At the HISS level, a (100) film of La3B2N4 (about 7 Å thick, with Y for the outermost La) shows a calculated energy band gap of 0.0 eV.